compound & space group & method & remark & highest-frequency Γ mode without LO–TO splitting [cm⁻¹] \\
\hline
Ag1 In1 Te4 Zn2 & I$\bar{4}$2m, No. 121 & r²SCAN+rVV10 & without LO-TO splitting & 181 \\